r2SCAN predicts that barium gadolinium niobate (Ba2GdNbO6) (space group I4/m) (remark: without LO-TO splitting) has a highest Γ-point phonon frequency of 787 cm^-1. r2SCAN gives CuSi2P3 (space group Imm2) (remark: may be too low, without LO-TO splitting) a high-frequency edge of the phonon DOS of 528 cm^-1.